| Formula | Symmetry | Functional | Lattice parameter along the a axis [Å] | Cell parameter along the c axis [Å] | D_calc [g/cm3] | Mean NN distance [Å] | Minimum first-shell coordination distance d_min of Ag [Å] | Longest Ag bond length in the first coordination shell [Å] |
|---|---|---|---|---|---|---|---|---|
| ScAgO₂ | No. 194 | r2SCAN | 3.213 | 12.41 | 5.532 | 2.086 | 2.074 | 2.074 |